DFT results

TaCl5 adsorbed on an α-cristobalite SiO2(101) slab carrying 4.9 Si-CH3 per nm², molecular adsorption, coverage 0.61 nm⁻²
functional: RPBE-D3//r²SCAN+rVV10
remark: not checked against measurements
ΔE_ads (negative means binding): -0.39 eV

clean monoclinic ZrO2(-111) substrate after H2O adsorption, molecular adsorption, coverage 0.75 nm⁻²
functional: rev-vdW-DF2//r²SCAN+rVV10
remark: at best metastable, as a reacted form is lower in r2SCAN+rVV10
ΔE_ads (negative means binding): -1.18 eV

PhEt adsorbed on Ru(0001), PhEt: ethylbenzene
functional: r²SCAN+rVV10//rev-vdW-DF2
remark: the same calculation in rev-vdW-DF2 missed its lab check
binding energy to the surface (negative if bound): -3.04 eV
formation energy referenced to gas-phase CH4 and H2: 5.53 eV

Ta(NMe2)5 adsorbed on Si(100)-(2×1), with one H on each dimer atom, coverage 0.85 per nm², intact
functional: ωB97M-V//r²SCAN+rVV10
remark: not checked against measurements
ΔE_ads (negative means binding): -0.97 eV

AlCl3 on rutile TiO2(110) with a chlorinated surface of 2.6 terminal and 2.6 bridging Cl per nm², molecular adsorption, coverage 0.87 nm⁻²
functional: ωB97M-V//r²SCAN+rVV10
remark: not checked against measurements; depends on the slab's thickness; counts from the monomer, though the vapour can be largely dimers
ΔE_ads (negative means binding): -1.78 eV

adsorbed AlCl3 on the hydroxylated (001) surface of monoclinic HfO2, with 7.6 bridging OH groups per nm², molecular adsorption, coverage 0.95 nm⁻²
functional: RPBE-D3//r²SCAN+rVV10
remark: not checked against measurements; counts from the monomer, though the vapour can be largely dimers; at best metastable, as a reacted form is lower in r2SCAN+rVV10
ΔE_ads (negative means binding): -2.29 eV

CH3CH2CH3/HfSi(210) adsorption system (Si-terminated surface, crystal axes chosen so that b < c < a)
functional: RPBE//rev-vdW-DF2
remark: the same calculation in rev-vdW-DF2 missed its lab check
binding energy to the surface (negative if bound): 0.10 eV
formation energy referenced to gas-phase CH4 and H2: 1.70 eV

WCl5 adsorbed on Mo(110), with half a layer of O in threefold hollows (2×1), coverage 0.89 per nm², intact
functional: r²SCAN+rVV10
remark: not checked against measurements; partly dissociated, with a bond stretched by over 18%; at best metastable, as a reacted form is lower in r2SCAN+rVV10
ΔE_ads (negative means binding): -2.54 eV